## MgIrRuCoC (space group Pmm2, #25), 4/4 SL
HSE06 hybrid DFT results
density of states N(E) averaged over approximately E_F ± 0.4 eV: 0.341 states/eV per atom

## MgZrCo4 intermetallic (space group F-43m, #216)
rVV10 results
density of states N(E) averaged over approximately E_F ± 0.4 eV: 1.209 states/eV per atom
spin polarisation in the vicinity of the Fermi level: -43.80 %
polycrystalline shear modulus in the Voigt-Reuss-Hill approximation: 61.57 GPa
E_VRH: 162.4 GPa
C11: 214.5 GPa
C12: 117.4 GPa

## Al2SeSBr2 (space group Pm, #6)
PBEsol+D3 results
threshold energy for strong absorption (10 per micrometer): 4.183 eV
reflectance (589 nm): 15.46 %
refractive index at a wavelength of 589 nm: 2.296
589 nm extinction coefficient: 0.000
refractive index at a wavelength of 193 nm: 2.267
193 nm extinction coefficient: 1.141

## Cd2SiGeN4 (space group P2221, #17), 2/2 SL
DFT-LDA results
remark: doubtful
harmonic average of the effective mass of holes over crystal directions: 1.045 m₀

## Ba2Ca2Mg3Cd intermetallic (space group Cmm2, #35), 2/2 SL
optB88-vdW results
remark: doubtful: it includes the strain energy of another functional's geometry
formation energy from the elements: -0.15 eV per atom

## Pt2InGaSi2 (space group P21/m), 2 + 2 superlattice
r2SCAN meta-GGA results
density of states N(E) averaged over approximately E_F ± 0.4 eV: 0.304 states/eV per atom

## MgCdScN (space group P2/m), 1 + 1 superlattice
DFT-LDA results
remark: doubtful: it includes the strain energy of another functional's geometry
formation energy from the elements: -0.22 eV per atom

## RuIrNi4Al2C (space group P4mm, #99), 1/1 SL
PET-OMat-S (machine-learned potential) results
formation energy from the elements: -0.32 eV per atom